At the r²SCAN level, rhombohedral Sr2CaBiO6 (R-3) shows a main component Vzz of the EFG tensor at Sr of 6.65 ×10²¹ V/m², an asymmetry parameter of the electric field gradient at Sr of 0.00, a Sr quadrupolar coupling constant CQ (absolute value) of 49.0 MHz, a highest-frequency Sr NQR line of 8.17 MHz, a main component Vzz of the EFG tensor at Ca of 1.78 ×10²¹ V/m² and an asymmetry parameter of the electric field gradient at Ca of 0.00.

At the r2SCAN+U+rVV10 level, triclinic RaFe2I8 (P-1) shows an asymptotic Curie temperature of -96 K.

At the r²SCAN level, monoclinic Y2Au4Zn (C2/m) shows a C11 of 155 GPa, a C12 of 89.3 GPa, a C13 of 55.3 GPa, a C22 of 158 GPa, a C23 of 62.7 GPa and a C33 of 204 GPa.

At the r²SCAN level, Nb2MoCr (P4/mmm) shows an interband ε2 at 3 eV of 24 and an interband ε2 at 5 eV of 17.

According to r²SCAN, tetragonal ordered CaPd2Ge0.5Si1.5 (P-4m2) has a N(EF) of 0.43 per eV per atom.

According to r²SCAN, orthorhombic CaScAsO (Pmma) has a Sc quadrupolar coupling constant CQ (absolute value) of 51.2 MHz, a highest-frequency Sc NQR line of 10.9 MHz, a main component Vzz of the EFG tensor at As of -2.65 ×10²¹ V/m², an asymmetry parameter of the electric field gradient at As of 0.07, an As quadrupolar coupling constant CQ (absolute value) of 19.9 MHz and a highest-frequency As NQR line of 9.97 MHz.

At the r²SCAN level, hexagonal LuAgSn (P63mc) shows a plasma frequency of 2.23 eV, a √⟨v_F²⟩ of 5.88 ×10⁵ m/s, a product of electrical resistivity ρ and carrier mean free path λ of 61.6 ×10⁻¹⁶ Ω m², a min. plasma freq. of 1.54 eV, a largest principal plasma frequency of 2.50 eV and a best-axis ρλ of 50.2 ×10⁻¹⁶ Ω m².

At the r²SCAN level, orthorhombic Li4GeO4 (Cmcm) shows a NN Ge–O separation of 1.76 angstrom and a NN Li–O separation of 1.90 angstrom.